Q: What does r²SCAN give for CaLaMg2In2 in P-3m1?
A: The Drude plasma energy ħΩ_p is 3.46 eV, the vF,rms is 5.28 ×10⁵ m/s, the ρ·λ is 22.9 ×10⁻¹⁶ Ω m², the ωp,min is 3.17 eV, the max. plasma freq. is 3.98 eV and the product of resistivity and electron mean free path along the most favourable axis is 17.5 ×10⁻¹⁶ Ω m².